First-principles data

Q: What does TASK give for a Ge dangling bond bonded to two Si atoms and one Ge atom near the interface between SiO2 and fully relaxed Si0.25Ge0.75(001) (within Si0.25Ge0.75, 0.9 Å from interface no. 1) (remark: one site in one model; one charge is only metastable; the same calculation in HSE06 failed its lab check on Si and SiC)?
A: The ε(+1/0) − E_VBM, Si0.25Ge0.75 is -0.68 eV.